Within HSE, the complex formed by a substitutional Sn impurity at the Ga site and a Ga vacancy (Sn_Ga–V_Ga) in wurtzite GaN (charge 0, spin 1, about Cs symmetry, nucleus: Ga with 4 N at 1.92 to 1.95 Å, 1.93 Å from the atom with the most spin, mean of 2 alike) (remark: the isotropic part lacks core polarization) is found to have a gallium-69 contact hyperfine constant of -49.1 MHz and a dipolar hyperfine coupling T(⁶⁹Ga) (A∥ = A_iso + 2T) of 1.68 MHz.
The complex formed by a substitutional Li impurity at the Ga site and a substitutional Ti impurity at the Ga site (Li_Ga–Ti_Ga) in beta-Ga2O3 (charge 0, spin 1/2, on the Ga site with 4 O at a mean 1.84 Å and the Ga site with 6 O at a mean 2.00 Å, about C1 symmetry, nucleus: Ga with 4 O at 1.82 to 1.89 Å, 1.89 Å from the atom with the most spin) was studied in PBEsol on HSE06 geometries (remark: the isotropic part lacks core polarization), where its gallium-69 contact hyperfine constant equals -70.9 MHz and its dipolar hyperfine coupling T(⁶⁹Ga) (A∥ = A_iso + 2T) equals 1.42 MHz.
The complex formed by a substitutional Sn impurity at the Ga site and a Ga vacancy (Sn_Ga–V_Ga) in ZB GaAs (charge 0, spin 1, about Cs symmetry, nucleus: Ga with 4 As at 2.44 to 2.47 Å, 4.58 Å from the atom with the most spin, mean of 2 alike) was studied in r²SCAN on HSE06 geometries (remark: probably depends on the cell's size; the isotropic part lacks core polarization; in a test radical the isotropic part was over 25% off the all-electron value), where its gallium-69 contact hyperfine constant equals -15.8 MHz and its dipolar hyperfine coupling T(⁶⁹Ga) (A∥ = A_iso + 2T) equals 0.98 MHz.